First-principles data

Ga10O20PdSr3 [C2/m]; r²SCAN; effective mass of holes in the c direction 1.3 m₀